Crystal; Symmetry; Theory; Formation enthalpy [eV per atom]
orthorhombic RuRhCoAl3; Amm2; PBEsol; -0.80